CaPdF4 in I4/mcm, Sr substituting for Ca, 1 in 4 / r2SCAN / lattice parameter a 5.607 Å / c lattice constant 10.55 Å / doped-site bond distance d_avg, averaged over the 8 nearest neighbours 2.481 Å / relative variation of the volume per atom 3.081 %
tetragonal MgRh2NiC in P4/mmm, no. 123, substitutional Ru impurity at the Rh site, 1 in 12 / PBEsol / energy of substitution 0.72 eV
CoPd4Al5 in P4/mmm / HSE06 / computed VBM–CBM gap 0.00 eV
monoclinic In8TeS2Se5 in Pm, no. 6, free-standing 2D crystal, 2 layers / HSE06+D3 / ⟨d_NN⟩ 2.607 Å / thickness between the outermost atoms 14.19 Å / average layer-to-layer distance 8.585 Å
ε-TaN in P-62m, no. 189, substitutional Ni impurity at the Ta site (6-fold site), 1 in 18 / PBEsol / N(E) within ~0.4 eV of E_F 0.190 states/eV per atom / spin polarization around the Fermi energy -1.99 % / net spin magnetisation per cell 1.099 μ_B / maximum atom-resolved spin moment 0.743 μ_B
hexagonal Cu2Si in P-62m, no. 189, (10-10) slab, 15.9 Å film / HSE06 (remark: doubtful: it includes the strain energy of another functional's geometry) / surface formation energy 1.13 J m-2
Pd4Bi3 in I4/mmm, (101) surface, 10.4 Å film / PBEsol / N(E) within ~0.2 eV of E_F 0.451 states/eV per atom
Sn2Si3Ge in P21 / LDA (remark: doubtful: it includes the strain energy of another functional's geometry) / ΔH_f 0.18 eV atom⁻¹
tetragonal V2TiGa2 in P4/mbm, no. 127 / HSE06 / ΔH_f -0.25 eV atom⁻¹
FeSi, slab cut parallel to the (110) plane, about 14 Å thick, with Mn for the outermost Fe / rev-vdW-DF2 / N(E) within ~0.2 eV of E_F 0.479 states/eV per atom / spin polarization around the Fermi energy -39.93 % / maximum atom-resolved spin moment 1.323 μ_B
orthorhombic Hf4Fe4Ir2Rh2Al3In in Fmm2, no. 42 / r2SCAN (remark: doubtful: the gap is so narrow that the bands may be crossed or inverted) / computed VBM–CBM gap 0.13 eV
monoclinic Co3Ag2Cu3 in Cm, no. 8 / r2SCAN / N(E) within ~0.4 eV of E_F 0.600 states/eV per atom / spin polarization around the Fermi energy -55.68 % / maximum atom-resolved spin moment 1.903 μ_B